Calculated properties

Within ωB97X-D3(BJ), the product complex of the gas-phase protolysis Ni(CH2CHCH2)Cp + HN(CH3)2 → Ni(N(CH3)2)Cp + CH3CHCH2 (spin singlet) is found to have a distance between the H and C atoms that become bonded in the reaction of 1.10 Å and a Mayer bond order of the H–C bond formed in the reaction of 0.95.
The reaction HfCl3* → HfCl2* + Cl* (further dissociation; following HfCl4 → HfCl3* + Cl*; the grafted Hf is bonded to one N of the surface) on bare cubic TaN(100), distorted (1.54 nm² supercell) was studied in transition-state theory on rev-vdW-DF2//r²SCAN+rVV10 (remark: not checked against measurements; its electronic state is in doubt; the ideal slab's distortion is peculiar to this cell), where its base-10 logarithm of the barrier-crossing rate constant in s⁻¹ at 100 °C equals 5.6, its base-10 logarithm of the barrier-crossing rate constant in s⁻¹ at 200 °C equals 7.0, its base-10 logarithm of the barrier-crossing rate constant in s⁻¹ at 300 °C equals 8.0 and its base-10 logarithm of the barrier-crossing rate constant in s⁻¹ at 400 °C equals 8.7.
the reaction CH4* → CH3* + H* on Si-terminated NbSi2(10-12) precovered with 15.6 Si per nm² (1.53 nm² cell) was studied in rev-vdW-DF2 (remark: this method missed its lab check on clean surfaces' barriers; an adsorbed state may be short-lived; the layer has a lower arrangement that the search missed; the layer is metastable), where its forward barrier Ea,fwd, referenced to the adsorbed reactant equals 1.94 eV.
Within ωB97M-V/SMD//B3LYP-D4, Zr–O bond cleavage in Zr(OH)F2-OZr(OH)3 (a cluster model of ZrO2) by OH⁻ in aqueous solution (1 M etchant, +3 explicit H2O, hydrolytic cleavage) (remark: this method missed its lab check; includes the metal's uptake of water; the metal may hold too few waters; forms with a further bridge, which can be much lower, were left out) is found to have an electronic complexation energy (reactant complex minus separated reactants) of -220.2 kJ mol⁻¹, an electronic activation energy ΔE‡ for breaking the Zr–O bond, referenced to infinitely separated reactants of -168.5 kJ mol⁻¹ and an electronic energy of the product complex relative to the isolated reactants of -174.9 kJ mol⁻¹.
a 6-atom Pd cluster on bare Si(100), with buckled dimers (p(2×2)) (lowest form found, unreacted with the surface) was studied in r²SCAN+rVV10 (remark: this method missed its lab check; an atom lies within the surface; a larger cell may hold a lower, longer shape; rests on an intact structure that is metastable against reacting with the surface; this method wrongly makes the bulk metal magnetic; the flat form isn't level), where its energy per atom relative to the bulk metal equals -0.10 eV.
The point defect Ir_Ga in hexagonal gallium(III) nitride (charge -1, spin 3/2, about C3v symmetry, nucleus: Ga with 4 N at 1.90 to 1.96 Å, 3.19 Å from the atom with the most spin, mean of 6 alike) was studied in DFT-HSE06, where its CQ(⁶⁹Ga) equals -13.2 MHz, its electric field gradient asymmetry parameter equals 0.16, its ∫(ρ↑ − ρ↓) dV over the atom's Voronoi cell equals 0.017 electrons and its Nd↑ − Nd↓ in the atom's PAW sphere equals 0.006 electrons.
the TiN(100) surface with one Ti atom 2.2 Å below it replaced by Si was studied in BEEF-vdW on rescaled rev-vdW-DF2 geometries (remark: the same calculation in rev-vdW-DF2 missed its lab check on pure metals; run without spin, though it may be magnetic; reference state: run without spin, though it may be magnetic), where its ΔE_seg (this site minus the equivalent site at 4.2 Å depth) equals 0.12 eV.
Within HSE06 ΔSCF on r²SCAN geometries, a vacancy of O next to a vacancy of O in rhombohedral LaAlO3 in R-3c (charge 0, atom: O with 2 Al at 1.89 to 1.92 Å and 4 La at 2.57 to 2.79 Å, 2.7 Å from the defect) (remark: such values missed their lab check) is found to have an O 1s XPS chemical shift relative to the defect-free host of 0.00 eV.
Within DFT-r2SCAN, the (C_As–C_As) defect complex in CuAu-I ordered In0.5Ga0.5As in P-4m2, No. 115 (ordered alloy, lowest-energy configuration for each charge state) (remark: not checked against measurements) is found to have a lowest principal elastic dipole moment at charge +2 and EF = Ev (positive sign: defect expands the lattice) of -7.2 eV, a second-largest principal value of the elastic dipole tensor Pij at q = +2 with the Fermi level at the valence band edge (positive sign for expansion) of -2.8 eV and a maximum eigenvalue of the elastic dipole tensor Pij for q = +2 and EF = E_VBM (positive = expansive) of 2.1 eV.
Within RPBE//rev-vdW-DF2, the reaction [CH3][N]1[SiH]2[N]([CH3])[C]12[CH3]* → cyclo[C(CH3)(NCH3)N(CH3)SiH]* on Ni/Si-terminated NiSi(010) (axes b < a < c) (remark: not checked against measurements; a pose with a barely broken bond is lower) is found to have a ΔEr (each adsorbed species calculated separately) of 0.38 eV.
An O atom (bonded to 3 Ga; 2.67 Å from the defect) at an O vacancy holding two H (charge 0; as two H on metals; the missing O was bonded to 2 In and 2 Ga; nearest metals Ga at 2.0 Å, Ga at 2.0 Å, In at 2.6 Å, In at 2.6 Å and Ga at 3.5 Å) in amorphous In-Ga oxide (In:Ga = 2:1) was studied in DFT-r2SCAN (remark: such values missed their lab check; a learned potential made the glass), where its ¹⁷O quadrupolar coupling constant C_Q equals 5.29 MHz and its quadrupolar asymmetry parameter ηQ equals 0.12.
The band of the antisymmetric C-H stretch of CH3 bonded to Si (6 modes per cell) at the reacting site after the step O-H* + SiMe3(NMe2) → O-SiMe3* + HNMe2 on (0001)-oriented β-Si3N4 with 6.0 OH and 6.0 NH surface species per nm² (1.5 nm² surface cell) was studied in r²SCAN+rVV10 (remark: such values missed their lab check in r2SCAN+rVV10; the product may have lower forms), where its lowest harmonic normal-mode frequency within the band equals 3081 1/cm and its upper end of the band's harmonic frequency range equals 3101 1/cm.